Computed values

PET-OMat-S (machine-learned potential) predicts that Ti2ZrN3 [#164] has an atomic volume of 10 A^3/atom.
SCAN predicts that cubic CsGeI3 [#221] has a hole effective mass (harmonic mean over directions) of 0.043 m₀.
PET-OMat-S (machine-learned potential) predicts that Bi2NdLa [#166] has a formation enthalpy of -1.0 eV atom⁻¹.
PBE gives CuGaW2O8 [P2] (-4.5% biaxial strain in the (001) plane, other dimensions held) an energy difference ΔE with respect to the unstrained lattice of 56.02 meV per atom and a mean in-plane normal stress in the tension-positive convention of -19.77 GPa.